Calculated properties

Q: What does r2SCAN give for the (100) facet of zinc-blende aluminum monophosphide (a half-occupied layer of Al termination above P)?
A: The depth of empty surface states below the conduction band minimum is 0.44 eV and the scalar surface stress ½ Tr f (positive if tensile) is -0.3 N/m.